Simulation summary

CdSi3Sr [I4mm] | PET-MAD-S 1.6 (machine-learned potential) | average volume per atom 21.1 Å^3/atom